crystal, case, functional, remark, "Et − Ev (+1/0), In0.5Ga0.5As [eV]", "Et − Ev (+1/-1), In0.5Ga0.5As [eV]"
As on Ga's site with added H near the interface of Al2O3 on As-terminated In0.5Ga0.5As(001), "8.3 Å into the In0.5Ga0.5As from interface 1, the upper As-terminated (001) face of In0.5Ga0.5As against Al2O3", HISS, one site in one model; one charge is only metastable; the passivant doesn't stay bonded at the defect; the same calculation in HSE06 missed its lab check, 1.02, 0.92